| crystal | symmetry | case | functional | result |
|---|---|---|---|---|
| WNbS3Te | #6 | neutral V_S (site 3 of 3), simulation box of 36 atoms | HSE06+D3(BJ) | DOS within ~0.4 eV of EF 0.279 states/eV per atom |
| Al12Mn | #204 | Sb_Mn, 1-in-4 replacement | HSE06 | DOS within ~0.4 eV of EF 0.325 states/eV per atom |
| Pd2Co7Fe3 | #47 | neutral Pd_Fe (next to 8 Co and 4 Fe), simulation box of 36 atoms | PBEsol | DOS within ~0.4 eV of EF 0.971 states/eV per atom; DOS spin polarization near EF -55.21 %; net magnetic moment of the simulation cell (spin only) 59.07 μB; maximum spin magnetic moment on a single atom 2.814 μB |
| W4Nb3Ta | #47 | - | HSE06 | DOS within ~0.4 eV of EF 0.629 states/eV per atom |
| Sn2Ir | #225 | In_Sn, 1-in-16 replacement | PBEsol | DOS within ~0.4 eV of EF 0.449 states/eV per atom |
| InZr2S4 | #10 | neutral V_Zr (site 1 of 2), simulation box of 28 atoms | MS1 | DOS within ~0.4 eV of EF 0.027 states/eV per atom |
| Ca2Pt2Pd2P3 | I-4m2 | neutral P vacancy (5-fold site), 36-atom cell | OFR2 | DOS within ~0.4 eV of EF 0.408 states/eV per atom |
| HfPdIn | P31m | Hg substituting for In, 1 in 9 | HSE03 | DOS within ~0.4 eV of EF 0.360 states/eV per atom |
| Ga2IrHf5 | #69 | Zr_Hf (6-fold site), 1-in-20 replacement | MS-B86bl | DOS within ~0.4 eV of EF 1.000 states/eV per atom |
| YLa4Se5 | #139 | Cl_Se (next to 6 La), 1-in-25 replacement | HSE06 | DOS within ~0.4 eV of EF 0.432 states/eV per atom |
| Ba5SrMg4 | P4/mmm | Ca substituting for Ba (4-fold site), 1 in 20 | HSE06 | DOS within ~0.4 eV of EF 0.864 states/eV per atom |
| MgScCu2 | Fm-3m | Sn substituting for Mg, 1 in 8 | vdW-DF2 | DOS within ~0.4 eV of EF 0.597 states/eV per atom |